When Ag2GaBS4 in I-4 is calculated with mBEEF, the m$_{e}$* is 0.23 m_e.
We ran PET-OMat-S (machine-learned potential) on KCoSe$_{2}$ (potassium cobalt selenide) in R3m (remark: without LO-TO splitting) and found that its ω$_{max}$(Γ) is 254 1/cm.
When Cd4ZnTe5 in R3m is calculated with PBEsol, the hole conductivity effective mass (directional harmonic mean) is 0.148 m_e, the modulus of rigidity (Hill average) is 15.29 GPa, the VRH Young's modulus is 40.95 GPa, the elastic stiffness c11 is 65.68 GPa and the elastic stiffness c12 is 31.53 GPa.
When Ba3Ta2O8 in R-3m is calculated with HSE06, the theoretical bandgap energy is 6.05 eV.